First-principles data

LiCa2C3H [P4/mbm], (110) surface, ending in Li2H2 over Ca, from the bulk band edges by r2SCAN → ionization energy 2.21 eV
SrAgP [P63/mmc], (0001) surface, ending in half a plane of Sr over AgP, from the bulk band edges by r2SCAN (remark: The ionisation energy lies outside the usual range, so it may be wrong) → ionization energy 1.38 eV
rhombohedral cesium iodate(11-20) [R3m, No. 160], O-terminated, with CsIO beneath, from the bulk band edges by HSE06 → ionization energy 6.93 eV
anglesite (PbSO4) [Pnma], (001) surface, ending in 2 O over S, from the bulk band edges by r2SCAN → ionization energy 7.46 eV
Sr2Ta2O7 [Cmcm], (110) surface, ending in half a plane of O over Ta, 2 O, Ta, 2 O and Sr, from the bulk band edges by r2SCAN → ionization energy 6.11 eV
tetragonal barium ditelluride(101) [I4/mcm, No. 140], Te-terminated, with Ba beneath, from the bulk band edges by r2SCAN+rVV10 → ionization energy 3.99 eV
orthorhombic ZnCd2Te2Se(100) [Cmc2_1, No. 36], CdTe-terminated, with ZnSe beneath, from the bulk band edges by r2SCAN+rVV10 → ionization energy 5.54 eV
BiNbO4 [Pnna], (010) surface, ending in half a plane of Bi over O, from the bulk band edges by r2SCAN → ionization energy 5.34 eV
alpha-triphosphorus pentanitride(100) [C2/c, No. 15], N-terminated, with PN beneath, from the bulk band edges by r2SCAN → ionization energy 6.71 eV
rhombohedral Ga2Mg3S6(11-20) [R3, No. 146], MgS2-terminated, with 2 Mg beneath, from the bulk band edges by HSE06 → ionization energy 6.58 eV
apatite-type Sr5(PO4)3F(10-11), terminated by a half-occupied layer of O, with Sr, a half-occupied layer of O and O beneath, from the bulk band edges by HSE06 → ionization energy 6.73 eV
rhombohedral WBi6O12(10-10) [R-3, No. 148], Bi-terminated, with BiO (out of BiO2), a half-occupied layer of O, O (out of BiO2) and BiO2 beneath, from the bulk band edges by HSE06 → ionization energy 5.18 eV
cubic SnPb3Te4(100) [Pm-3m, No. 221], Pb2Te2-terminated, with PbSnTe2 beneath, from the bulk band edges by HSE06 → ionization energy 3.84 eV
La5O2NS4 [C2/m], (010) surface, ending in La5O2NS4 over La5O2NS4, from the bulk band edges by r2SCAN → ionization energy 4.04 eV
monoclinic K2Mg(CO3)2·4H2O(10-1) [P2_1/c, No. 14], H-terminated, with H, O2H2, O and KC beneath, from the bulk band edges by HSE06 → ionization energy 6.50 eV
rhombohedral YTlTe2(01-12) [R-3m, No. 166], Te-terminated, with TlY beneath, from the bulk band edges by r2SCAN+rVV10 → ionization energy 4.88 eV
Ba4ZrO6 [R-3c], (10-11) surface, ending in O over Zr, from the bulk band edges by HSE06 → ionization energy 5.79 eV
monoclinic Ta2Ca4O9(001) [P2_1/c, No. 14], terminated by a half-occupied layer of Ca, with O beneath, from the bulk band edges by HSE06 → ionization energy 5.04 eV
skutterudite iridium triarsenide(310), terminated by a half-occupied layer of Ir, with As beneath, from the bulk band edges by r2SCAN → ionization energy 4.18 eV
hexagonal Ba4Ge3S9Cl2(10-10) [P6_3, No. 173], terminated by S (out of BaS), with a half-occupied layer of Cl, Ba (out of BaS) and S beneath, from the bulk band edges by r2SCAN+rVV10 → ionization energy 6.86 eV
tetragonal HfCu4Te4(101) [I-42m, No. 121], terminated by a half-occupied layer of Cu, with Te beneath, from the bulk band edges by r2SCAN+rVV10 → ionization energy 4.67 eV
Y2CoF8 [C2/m], (001) surface, ending in F over 2 F, from the bulk band edges by HSE06 → ionization energy 7.55 eV
C17H9Cl2NO3Pb [P-1], (11-1) surface, ending in H (out of C2HCl) over C, 2 H, 2 C, 2 C, OH, C2Cl (out of C2HCl) and Cl, from the bulk band edges by HSE06 → ionization energy 6.29 eV
AgOF [P-1], (010) surface, ending in F over Ag, from the bulk band edges by HSE06 → ionization energy 6.52 eV